Simulation summary

According to PBEsol+SOC, a (001) film of Sc2N (about 7 Å thick, with Ti for the outermost Sc) has a calculated bandgap energy of 0.00 eV.